DFT results

We ran HLE17 on Sr5CaO6 (C2/m) and found that its hole effective mass (harmonic mean over directions) is 1.058 mₑ.

When HfTiZrNi4Sb4 (I-4) is calculated with N12, the hole effective mass (harmonic mean over directions) is 0.733 mₑ.

We ran r2SCAN+D3(BJ)-ATM on MgZn2SSe2 (Cm) and found that its hole effective mass (harmonic mean over directions) is 0.436 mₑ.

When Cd2SbAsS4Br2 (Cm) is calculated with r²SCAN, the hole effective mass (harmonic mean over directions) is 1.043 mₑ and the maximum zone-centre phonon frequency ω_max of the modelled cell is 368.2 1/cm.

When Y2Se3 (R-3c) is calculated with MVS, the hole effective mass (harmonic mean over directions) is 0.562 mₑ.

We ran r2SCAN+D3(BJ) on Y2SeO5 (Aem2) and found that its hole effective mass (harmonic mean over directions) is 1.974 mₑ.

We ran rSCAN on Bi2ScAlO6 (R3) (remark: doubtful) and found that its hole effective mass (harmonic mean over directions) is 2.127 mₑ.

When K4H2SeSI2 (Pm) is calculated with LDA, the hole effective mass (harmonic mean over directions) is 1.139 mₑ and the mixing enthalpy with respect to P21/m K2HSI and P21/m K2HSeI is 1.389 meV per atom.

When Sr3PCl3 (Pm-3m) is calculated with GLLB-SC, the hole effective mass (harmonic mean over directions) is 0.580 mₑ.

When MgLa2HfO6 (C2/m) is calculated with rVV10 (remark: doubtful), the hole effective mass (harmonic mean over directions) is 2.138 mₑ.

When Zn4S2SeTe (P-4m2) is calculated with HSE06 (remark: doubtful), the hole effective mass (harmonic mean over directions) is 0.472 mₑ.

When Ba2Mg3CdSb4 (C222) is calculated with SCAN, the hole effective mass (harmonic mean over directions) is 0.264 mₑ.

When SnPbCdO2Cl2 (Cm) is calculated with LDA, the hole effective mass (harmonic mean over directions) is 1.356 mₑ and the maximum zone-centre phonon frequency ω_max of the modelled cell is 462.0 1/cm.

When GaB4As4Sb (I-4) is calculated with MS-B86bl, the hole effective mass (harmonic mean over directions) is 0.281 mₑ.

When LaYV2O8 (I-4) is calculated with GGA-PBEsol, the hole effective mass (harmonic mean over directions) is 2.161 mₑ, the shear modulus (VRH average) is 53.62 GPa, the VRH Young's modulus is 143.1 GPa, the maximum zone-centre phonon frequency ω_max of the modelled cell is 833.0 1/cm, the mixing enthalpy with respect to I41/a YVO4 and I41/a LaVO4 is 11.20 meV per atom and the Poisson's ratio (Voigt–Reuss–Hill average) is 0.334.

When Ga5N3O3 (Pmm2) is calculated with GGA-PBEsol (remark: doubtful), the hole effective mass (harmonic mean over directions) is 2.190 mₑ.

We ran mBJ on RbLiZnSe2 (I-4m2) (remark: doubtful) and found that its hole effective mass (harmonic mean over directions) is 0.938 mₑ.

We ran WC on NbIrSn (F-43m) (remark: doubtful) and found that its hole effective mass (harmonic mean over directions) is 0.383 mₑ.

When In4SOTe4 (Imm2) is calculated with r2SCAN+D3(BJ) (remark: doubtful), the hole effective mass (harmonic mean over directions) is 0.273 mₑ.

When AgTlGeBr6 (P312) is calculated with GGA-PBEsol (remark: doubtful: the gap is so narrow that the bands may be inverted), the hole effective mass (harmonic mean over directions) is 0.646 mₑ.

When SrAl2Te2Se2 (Pnc2) is calculated with GGA-PBEsol, the hole effective mass (harmonic mean over directions) is 0.381 mₑ, the shear modulus (VRH average) is 17.70 GPa, the VRH Young's modulus is 44.20 GPa, the maximum zone-centre phonon frequency ω_max of the modelled cell is 400.2 1/cm, the mixing enthalpy with respect to P4/nbm SrAl2Te4 and P4/nbm SrAl2Se4 is 19.06 meV per atom and the Poisson's ratio (Voigt–Reuss–Hill average) is 0.249.

When Rb3YCl6 (R-3) is calculated with LDA (remark: doubtful), the hole effective mass (harmonic mean over directions) is 4.610 mₑ.

We ran mBJ on AgHg2BSe4 (I-4) (remark: doubtful) and found that its hole effective mass (harmonic mean over directions) is 0.230 mₑ.

When Cu4SiGeS4Te2 (Cm) is calculated with LDA (remark: doubtful: the gap is so narrow that the bands may be inverted), the hole effective mass (harmonic mean over directions) is 0.205 mₑ.

We ran r²SCAN on Mg2SiGeAs4 (I-4) and found that its hole effective mass (harmonic mean over directions) is 0.250 mₑ, its maximum zone-centre phonon frequency ω_max of the modelled cell is 383.9 1/cm and its mixing enthalpy with respect to I-42d MgSiAs2 and I-42d MgGeAs2 is -0.427 meV per atom.

When Cd2Mg2S3Se (Pmm2) is calculated with r²SCAN (remark: doubtful), the hole effective mass (harmonic mean over directions) is 0.568 mₑ.

We ran r²SCAN on In5P4As (I-4m2) and found that its hole effective mass (harmonic mean over directions) is 0.139 mₑ.

When BaMnWO6 (P312) is calculated with WC, the hole effective mass (harmonic mean over directions) is 1.709 mₑ and the largest local spin magnetic moment μ_spin is 2.639 μB.

We ran GGA-PBEsol on Ba2SnGeO6 (P21) and found that its hole effective mass (harmonic mean over directions) is 3.903 mₑ, its shear modulus (VRH average) is 28.16 GPa, its VRH Young's modulus is 72.89 GPa, its maximum zone-centre phonon frequency ω_max of the modelled cell is 771.4 1/cm, its mixing enthalpy with respect to P212121 BaGeO3 and P212121 BaSnO3 is 11.53 meV per atom and its Poisson's ratio (Voigt–Reuss–Hill average) is 0.294.

When VIrPb (F-43m) is calculated with LDA (VWN) (remark: doubtful), the hole effective mass (harmonic mean over directions) is 0.407 mₑ.

When Ag3H2F (I4/mmm) is calculated with MVS (remark: doubtful), the hole effective mass (harmonic mean over directions) is 0.488 mₑ.

When Sn2Cd2ZnTe5 (R3m) is calculated with r2SCAN+D3(BJ)-ATM, the hole effective mass (harmonic mean over directions) is 0.427 mₑ.